Computed values

r²SCAN gives ordered LiGa0.4Al0.6O2 [P-1] a density ρ of 4.14 g cm⁻³ and a crystal binding energy relative to isolated atoms of 5.28 eV/atom.